compound & space group & method & result \\
\hline
C7H6ClNO5 & #4 & r2SCAN & r2SCAN gap without the coupling 3.86 eV \\
Ba2NiAu & #38 & r2SCAN & mean Bader basin volume (Ba) 31.5 Å³; mean Bader basin volume (Ni) 28.4 Å³; mean Bader basin volume (Au) 35.1 Å³ \\